We ran RPBE//rev-vdW-DF2 on Al(CH3)I2 on the mixed aluminum/scandium-terminated Al3Sc (111) surface (remark: the same calculation in rev-vdW-DF2 missed its lab check on binding energies) and found that its harmonic free energy of adsorption at 10 Pa (200 °C) is 0.23 eV, its harmonic free energy of adsorption at 10 Pa (300 °C) is 0.50 eV and its harmonic free energy of adsorption at 10 Pa (400 °C) is 0.76 eV.